transition-state theory on HSE06-D3(BJ)//r2SCAN+rVV10 predicts that the etch step (*Si)GeI3 → *SiI + GeI2(g) (GeI2 leaving) on slab of Si(111) whose top-layer atoms are each capped with one H (simulation cell of 1.15 nm²) (remark: r2SCAN+rVV10 missed its lab check on barriers) has a barrier-crossing rate constant at 25 °C, expressed as log10(k/s⁻¹) of -5.1, a barrier-crossing rate constant at 250 °C, expressed as log10(k/s⁻¹) of 2.6 and a barrier-crossing rate constant at 600 °C, expressed as log10(k/s⁻¹) of 6.6. transition-state theory on rev-vdW-DF2//r2SCAN+rVV10 predicts that the reaction Ge2H6(g) → GeH3* + GeH3* (dissociative adsorption) at the two atoms of one dimer (bare Ge and bare Ge) on H-precovered Si₀.₇₅Ge₀.₂₅(001)-(2×1), reaction site excepted, under −1.0% epitaxial strain to match Si (A = 2.36 nm² per surface cell) (remark: r2SCAN+rVV10 missed its lab check on barriers; one random arrangement of the alloy) has a log10 of the rate constant in s⁻¹ from the adsorbed state at 800 °C of 8.7 and a log10 of the rate constant in s⁻¹ from the adsorbed state at 1000 °C of 9.3. transition-state theory on ωB97M-V//r2SCAN+rVV10 with a CCSD(T) cluster correction predicts that the reaction O-Sn(NMe2)3* → O-Sn(NMe2)(NMeCH2)* + HNMe2 (hydrogen transfer between ligands; following O-H* + Sn(NMe2)4 → O-Sn(NMe2)3* + HNMe2; the grafted Sn is bonded to one O of the surface) on α-cristobalite SiO₂(101) surface with a single-silanol density of 4.9 nm⁻² (A = 1.63 nm² per surface cell) (remark: not checked against measurements; a lower path may exist) has a log10[k(100 °C)/s⁻¹] of -14.9, a log10[k(200 °C)/s⁻¹] of -9.1, a log10[k(300 °C)/s⁻¹] of -5.4 and a log10[k(400 °C)/s⁻¹] of -2.7. transition-state theory on RPBE//r2SCAN+rVV10 gives the reaction N2H4 → NHNH2* + H* (dissociative adsorption) on (0001) face of ruthenium with 0.25 monolayer of atomic oxygen in a (2×2) superstructure on threefold hcp sites (A = 1.01 nm² per surface cell) (remark: r2SCAN+rVV10 missed its lab check on barriers) a log10 of the rate constant in s⁻¹ from the adsorbed state at 100 °C of 6.2, a log10 of the rate constant in s⁻¹ from the adsorbed state at 200 °C of 7.5, a log10 of the rate constant in s⁻¹ from the adsorbed state at 300 °C of 8.3 and a log10 of the rate constant in s⁻¹ from the adsorbed state at 400 °C of 8.9. transition-state theory on ωB97M-V//r2SCAN+rVV10 gives the etch step *Hf + *NH2 + HF(g) + H2O(g) → *Hf-F + H2O(g) + NH3(g) (HF turning NH2 into NH3, with H2O as the proton's relay) on aminated monoclinic HfO₂(001), with 3.8 bridging NH₂ and 3.8 bridging OH per nm² (surface area of 1.06 nm² per cell) (remark: not checked against measurements; the products lie above the transition state; the surface is metastable, as it has a lower form) a log10 of the rate constant (s⁻¹) from the adsorbed state at 25 °C of 10.9, a log10 of the rate constant (s⁻¹) from the adsorbed state at 250 °C of 11.7 and a log10 of the rate constant (s⁻¹) from the adsorbed state at 600 °C of 12.1. transition-state theory on r2SCAN+rVV10 gives the reaction Ge (adatom) + Si (top layer) → Ge (top layer) + Si (adatom) (an adatom's exchange into the top layer) on clean Si(001)-(2×1) surface, εxx = εyy = +1.5% (A = 2.44 nm² per surface cell) (remark: not checked against measurements; a bare dimer is flat rather than buckled in some state; a spin crossing wasn't calculated; its electronic state is in doubt; on this stretched face a flat dimer may be lower) a log10[k(400 °C)/s⁻¹], starting from an intermediate of 2.9, a log10[k(600 °C)/s⁻¹], starting from an intermediate of 5.2, a log10[k(800 °C)/s⁻¹], starting from an intermediate of 6.7 and a log10[k(1000 °C)/s⁻¹], starting from an intermediate of 7.7. transition-state theory on HSE06-D3(BJ)//r2SCAN+rVV10 gives the reaction H* + H* → H2(g) (recombinative desorption) at neighbouring atoms of two dimers in one row (Si-H and Si-H) on otherwise clean silicon(001)-2×1 with one antimony atom bonded to the first atom as its dimer partner (A = 2.36 nm² per surface cell) (remark: r2SCAN+rVV10 missed its lab check on barriers; a bare dimer is flat rather than buckled in some state) a log10[k(400 °C)/s⁻¹] of -2.5, a log10[k(600 °C)/s⁻¹] of 1.3, a log10[k(800 °C)/s⁻¹] of 3.7 and a log10[k(1000 °C)/s⁻¹] of 5.4. transition-state theory on ωB97M-V//r2SCAN+rVV10 with a CCSD(T) cluster correction predicts that the etch step (*N)2(*NH)Si(NH2) + HF(g) + NH3(g) → (*N)2SiF(NH2)···*NH2 + NH3(g) (HF adding across the Si-N back bond (to *NH), with NH3 as the proton's relay) on β-Si₃N₄(0001) surface with 6.0 NH₂ and 6.0 NH groups per nm² (surface area of 1.50 nm² per cell) (remark: r2SCAN+rVV10 missed its lab check on barriers; a lower path may exist) has a log10 of the rate constant (s⁻¹) from the adsorbed state at 25 °C of -16.3, a log10 of the rate constant (s⁻¹) from the adsorbed state at 250 °C of -4.5 and a log10 of the rate constant (s⁻¹) from the adsorbed state at 600 °C of 1.8. transition-state theory on HSE06-D3(BJ)//r2SCAN+rVV10 gives the reaction Mg(C5H5)2(g) + NH2* → NH(MgC5H5)* + C5H6(g) (exchange with a surface group; the two bonds swap partners) at a surface Ga atom on GaN(0001) with co-adsorbed H on surrounding sites (H adatoms at 0.75 per surface atom, one of them on an adjacent Ga, 1.05 nm² cell) (remark: not checked against measurements; the surface rearranged as it relaxed) a log10[k(700 °C)/s⁻¹], starting from an intermediate of 3.6, a log10[k(900 °C)/s⁻¹], starting from an intermediate of 5.3 and a log10[k(1100 °C)/s⁻¹], starting from an intermediate of 6.6. transition-state theory on r2SCAN+rVV10 predicts that the etch step *WO2Cl + *Cl → WO2Cl2(g) (the W is an adatom, and takes Cl from the terrace) on W(110) with 0.9 Cl per nm² on its terrace (1.13 nm² cell) (remark: not checked against measurements; a higher saddle may lie on the way; the products lie above the transition state) has a decadic logarithm of the reaction rate constant in s⁻¹ for an intermediate passing over the barrier at 25 °C of -1.2, a decadic logarithm of the reaction rate constant in s⁻¹ for an intermediate passing over the barrier at 250 °C of 4.8 and a decadic logarithm of the reaction rate constant in s⁻¹ for an intermediate passing over the barrier at 600 °C of 8.0. transition-state theory on r2SCAN+rVV10 gives the etch step (*Ge)3GeH + HF(g) + NH3(g) → (*Ge)3GeF + H2(g) + NH3(g) (HF replacing H, with NH3 as the proton's relay) on slab of Ge(111) whose top-layer atoms are each capped with one H (simulation cell of 1.25 nm²) (remark: this method missed its lab check on barriers) a log10 of the rate constant in s⁻¹ for reaction from the adsorbed state at 25 °C of -7.8, a log10 of the rate constant in s⁻¹ for reaction from the adsorbed state at 250 °C of 0.5 and a log10 of the rate constant in s⁻¹ for reaction from the adsorbed state at 600 °C of 4.9. transition-state theory on ωB97M-V//r2SCAN+rVV10 predicts that the reaction O-H* + HfCl4 → O-HfCl3* + HCl (first ligand exchange) on hydroxylated monoclinic-phase ZrO₂ (1̄11), bridging OH site density 4.5 per nm² (A = 1.33 nm² per surface cell) (remark: r2SCAN+rVV10 missed its lab check on barriers; a more strongly bound state lies off this path; the products lie above the transition state) has a log10 of the rate constant in s⁻¹ from the adsorbed state at 100 °C of -0.8, a log10 of the rate constant in s⁻¹ from the adsorbed state at 200 °C of 2.0, a log10 of the rate constant in s⁻¹ from the adsorbed state at 300 °C of 3.7 and a log10 of the rate constant in s⁻¹ from the adsorbed state at 400 °C of 5.0. transition-state theory on HSE06-D3(BJ)//r2SCAN+rVV10 predicts that the reaction O-H* + AlMe3 → O-AlMe2* + CH4 (first ligand exchange) on OH-terminated anatase TiO₂(001) with 4.7 terminal OH groups per nm² (A = 1.28 nm² per surface cell) (remark: r2SCAN+rVV10 missed its lab check on barriers) has a log10 of the rate constant in s⁻¹ from the adsorbed state at 100 °C of 8.3, a log10 of the rate constant in s⁻¹ from the adsorbed state at 200 °C of 9.2, a log10 of the rate constant in s⁻¹ from the adsorbed state at 300 °C of 9.8 and a log10 of the rate constant in s⁻¹ from the adsorbed state at 400 °C of 10.2. transition-state theory on rev-vdW-DF2//r2SCAN+rVV10 gives the ligand transfer F* + AlCl(CH3)2 → Cl* + AlF(CH3)2, which hands Cl to a top Ga atom (originally bonded to 3 F and 2 O) on fluorinated β-Ga₂O₃(010) with 11.6 F/nm² (surface area of 1.37 nm² per cell) (remark: r2SCAN+rVV10 missed its lab check on barriers; a higher saddle may lie on the way; a lower path may exist; the products lie above the transition state; the surface is metastable, as it has a lower form) a log10 of the rate constant (s⁻¹) from the adsorbed state at 150 °C of 8.6, a log10 of the rate constant (s⁻¹) from the adsorbed state at 250 °C of 9.5 and a log10 of the rate constant (s⁻¹) from the adsorbed state at 350 °C of 10.1. transition-state theory on RPBE//r2SCAN+rVV10 gives the reaction O-Ti(NMe2)3* + H2O → O-Ti(NMe2)2(OH)* + HNMe2 (co-reactant's ligand exchange; following O-H* + Ti(NMe2)4 → O-Ti(NMe2)3* + HNMe2; the grafted Ti is bonded to two O of the surface) on amorphous InGaZnO4 with 6.9 OH per nm² (1.16 nm² cell) (remark: r2SCAN+rVV10 missed its lab check on barriers; a higher saddle may lie on the way; one patch of a glass that a learned potential made; the products lie above the transition state) a log10 of the rate constant in s⁻¹ from the adsorbed state at 400 °C of 6.5. transition-state theory on rev-vdW-DF2//r2SCAN+rVV10 predicts that the reaction H* + H* → H2(g) (recombinative desorption) at two bonded surface atoms (Al-H and N-H) on otherwise clean AlN(10-10) (1.23 nm² cell) (remark: r2SCAN+rVV10 missed its lab check on barriers) has a log10[k(1100 °C)/s⁻¹] of 7.0, a log10[k(1350 °C)/s⁻¹] of 8.0 and a log10[k(1600 °C)/s⁻¹] of 8.7. transition-state theory on r2SCAN+rVV10 predicts that the reaction N (adatom) + P (top layer) → N (top layer) + P (adatom) (an adatom's exchange into the top layer) on adsorbate-free InP(110) (A = 1.47 nm² per surface cell) (remark: not checked against measurements; its electronic state is in doubt) has a log10[k(400 °C)/s⁻¹], starting from an intermediate of -2.7, a log10[k(550 °C)/s⁻¹], starting from an intermediate of 0.2 and a log10[k(700 °C)/s⁻¹], starting from an intermediate of 2.2. transition-state theory on RPBE//r2SCAN+rVV10 predicts that the reaction O-SiMe2(NMe2)* + H2O → O-SiMe2(OH)* + HNMe2 (co-reactant's ligand exchange; following O-H* + SiMe2(NMe2)2 → O-SiMe2(NMe2)* + HNMe2; the grafted Si is bonded to one O of the surface) on hydroxylated α-Al₂O₃(0001) surface (15.3 bridging OH nm⁻²) (A = 1.37 nm² per surface cell) (remark: r2SCAN+rVV10 missed its lab check on barriers) has a log10 of the rate constant in s⁻¹ from the adsorbed state at 300 °C of -3.9. transition-state theory on ωB97M-V//r2SCAN+rVV10 with a CCSD(T) cluster correction predicts that the etch step (*C)3Si(OH) + HF(g) + HF(g) → (*C)3SiF + HF(g) + H2O(g) (HF replacing OH, with a second HF as the proton's relay) on 4H-SiC(0001), with one OH on each top Si atom (surface area of 0.98 nm² per cell) (remark: r2SCAN+rVV10 missed its lab check on barriers; on the hexagonally stacked one of this polytype's two terraces) has a log10 of the rate constant (s⁻¹) from the adsorbed state at 25 °C of -24.4, a log10 of the rate constant (s⁻¹) from the adsorbed state at 250 °C of -9.1 and a log10 of the rate constant (s⁻¹) from the adsorbed state at 600 °C of -1.1. transition-state theory on RPBE//r2SCAN+rVV10 gives the reaction O-H* + O-Hf(C5H5)(NMe2)2* → (O)2Hf(C5H5)(NMe2)* + HNMe2 (later ligand exchange; following O-H* + HfCp(NMe2)3 → O-Hf(C5H5)(NMe2)2* + HNMe2; the grafted Hf is bonded to one O and one OH of the surface) on hydroxylated hexagonal La₂O₃(0001) at a coverage of 10.0 OH per nm² (A = 1.20 nm² per surface cell) (remark: r2SCAN+rVV10 missed its lab check on barriers; the products lie above the transition state) a log10[k(100 °C)/s⁻¹] of 10.1, a log10[k(200 °C)/s⁻¹] of 10.7, a log10[k(300 °C)/s⁻¹] of 11.1 and a log10[k(400 °C)/s⁻¹] of 11.3.